First-principles data

Task: estimate the r²SCAN on r²SCAN+rVV10 geometries result for a surface Ru atom (bonded to H, 6 Al and 4 Ru, and to C and Ru of the adsorbate; 0.2 Å above the adsorbate-free surface's top heavy atom) beside intact adsorbed (2,4-dimethylpentadienyl)(ethylcyclopentadienyl)ruthenium on pristine RuAl (110) facet (coverage 1.00 per nm²) (remark: partly dissociated, with a bond stretched by over 18%).
Answer: Bader charge on Ru in the ground state -1.44 e and Bader atomic charge q(Ru) in the core-hole final state, hole charge counted -1.34 e

Q: What does r²SCAN on r²SCAN+rVV10 geometries give for a Ru atom (bonded to 5 C, and to 4 Mo of the surface) of intact adsorbed (benzene)(1,3-cyclohexadiene)ruthenium on uncovered (110) face of molybdenum (coverage 0.89 per nm²) (remark: partly dissociated, with a bond stretched by over 18%)?
A: The Bader charge on Ru in the ground state is -0.03 e, the Bader atomic charge q(Ru) in the core-hole final state, hole charge counted is -0.27 e and the increase in the adsorbate's Bader electron population with the core hole (an overestimate of the charge transfer) is 1.02.